1. amorphous mixed oxide of indium, gallium and zinc in the atomic proportions 2:1:3, O atom (bonded to 2 In and 1 Zn; 3.99 Å from the defect) at an O vacancy (charge 0; the missing O was bonded to 3 In; nearest metals In at 1.9 Å, In at 2.0 Å, In at 2.6 Å, Ga at 2.7 Å and Ga at 3.2 Å): LAK on r2SCAN geometries (remark: such values missed their lab check; a learned potential made the glass) ¹⁷O quadrupolar coupling constant C_Q 4.33 MHz